The (001) facet of Mo4AlS8 (I-4m2) (4.8 Å film) was studied in DFT-LDA, where its net moment equals 0.0 μB per atom.

Within HSE06 hybrid DFT, the (100) facet of Sr2Cu2CoO2Se2 (I4/mmm) (7.8 Å film) is found to have a net moment of 0.3 μB per atom.

Cr2Fe5 (I4/mmm) was studied in DFT (PBEsol), where its net moment equals 1.4 μB per atom.

The (100) facet of YMnSiN (P4/nmm) (3.6 Å film) was studied in HSE06 hybrid DFT, where its net moment equals 0.9 μB per atom.